* O vacancy with added NH near the interface of amorphous HfO2 on amorphous InGa3Zn2O8, 0.7 Å into the amorphous InGa3Zn2O8 from interface 1: HISS (remark: one site in one model; shallow levels aren't counted; the passivant doesn't stay bonded at the defect; includes a wider rearrangement of the stack) stable charge with the Fermi level at the VBM of amorphous InGa3Zn2O8 4 e, stable charge with the Fermi level at the CBM of amorphous InGa3Zn2O8 0.00 e
* non-crystalline In–Ga–Zn oxide with [In]:[Ga]:[Zn] = 5:1:3, In atom (neighbours O at 2.11, 2.14, 2.19, 2.19, 2.23 and 2.35 Å; nearest metal Ga at 3.03 Å), defect-free, quenched sample 1: LAK ΔSCF on r2SCAN geometries (remark: not checked against measurements; a learned potential made the glass) core-level In 3d binding-energy shift (relative to its element's mean in the defect-free film) -0.06 eV
* bare Ru(0001), reaction HfCpCl3 → Hf(C5H5)Cl2* + Cl* (HfCpCl3 = trichloro(cyclopentadienyl)hafnium) at a full inhibitor layer of acetylacetone (enol) (bound by Hacac → C5H7O2* + ½ H2; 2.5 per nm²), 1.57 nm² cell, gas at 10 Pa: transition-state theory on rev-vdW-DF2//r2SCAN+rVV10 (remark: not checked against measurements; from a constrained structure, not a true saddle; the inhibitors move aside, over an unknown barrier; the product can fall back, so it assumes a further step that takes 1 s; the top may be a constrained point on the way into the layer; with estimated vibrations) log10 of the net rate per site in s⁻¹, ignoring competing reactions (150 °C) -13.9, log10 of the net rate per site in s⁻¹, ignoring competing reactions (250 °C) -14.0, log10 of the net rate per site in s⁻¹, ignoring competing reactions (350 °C) -14.1
* the reaction Al(Me-amd)(CH3)2* → Al(Me-amd)(CH3)* + CH3* on Al/Sc-terminated Al3Sc(111), Me-amd: N,N'-dimethylacetamidinate: RPBE//rev-vdW-DF2 (remark: this method puts whole depositions too far uphill) reaction energy (each species adsorbed separately) -0.35 eV
* gas-phase dissociative electron attachment e⁻ + C6H5Br → C6H4Br (SMILES Brc1[c]cccc1) + H⁻, parent molecule: bromobenzene: B2GP-PLYP-D3(BJ)//ωB97X-D3(BJ) (remark: not checked against measurements) thermochemical threshold energy at 0 K 4.33 eV
* gas-phase reaction Ta(CF3)F4 → Ta(CF3)F3 + F: a collision-limit estimate on PBE0-D3(BJ) (remark: not checked against measurements) log10 of an upper bound on the high-pressure rate constant in s⁻¹ (200 °C) -43.8, log10 of an upper bound on the high-pressure rate constant in s⁻¹ (300 °C) -33.1, log10 of an upper bound on the high-pressure rate constant in s⁻¹ (400 °C) -25.6
* zinc-blende GaAs, Si-for-Ga substitution paired with a H interstitial (Si_Ga–H_i), charge 0, C3v symmetry, local vibrational mode: the 2nd highest of 3, a bend or wag of H across its bond to Si, 2-fold degenerate: r²SCAN isotope shift of the harmonic wavenumber (D in place of the defect's H) -256.8 cm-1, harmonic H/D wavenumber ratio (D in place of the defect's H) 1.404
* Ga substituting for Hf near the a-HfO2/a-InGaZn4O7 interface, 0.7 Å into the amorphous HfO2 from interface 1, at a site bonded to 5 O: HSE06 (remark: one site in one model; shallow levels aren't counted) stable charge with the Fermi level at the VBM of amorphous InGaZn4O7 1 e, stable charge with the Fermi level at the CBM of amorphous InGaZn4O7 -1 e
* C [Fd-3m], vacancy of C next to interstitial H, charge 0, spin 3/2, about C3v symmetry, nucleus: C with 4 C at 1.53 to 1.55 Å, 2.39 Å from the atom with the most spin, mean of 9 alike: DD-PBE0 on HSE06 geometries (remark: a state with opposed spins is lower; not HSE06's ground state) isotropic ¹³C hyperfine coupling a 11.7 MHz, axial ¹³C hyperfine coupling b (A∥ = a + 2b) 1.92 MHz, net spin on the atom (in its Voronoi cell) 0.043 electrons
* polar orthorhombic (Pca21) ZrO2 with Ti on 3.12% of the cation sites, stress-free, one quasi-random Zr31TiO64 cell: PBEsol (remark: not checked against measurements) mean optical permittivity 5.59
* diamond cubic Si, N on a lattice site paired with a single vacancy (N_Si–V_Si), net spin 0 μB at charge +1 and 1 μB at charge 0: HSE06 (remark: from an extrapolated curve; such barriers missed their lab check, and real ones can be far lower) classical capture barrier from the configuration-coordinate curves (hole capture at charge 0) 0.01 eV
* Al(Hf) substitutional point defect at the 180° domain wall with (010) wall plane in FE orthorhombic Pca2_1 Hf0.5Zr0.5O2, with the tetragonal pattern kept and the polar layers in register, cations ordered in planes that alternate along c, at -2% biaxial strain across the polar axis, charge -1, defect at (0, 0, 0) of the non-polar parent's cell, one defect per 53 Å² of wall, wall moving with oxygen staying in its cation tetrahedron: LDA on r2SCAN+rVV10 geometries (remark: not checked against measurements) barrier for the same area of wall without the defect 0.204 eV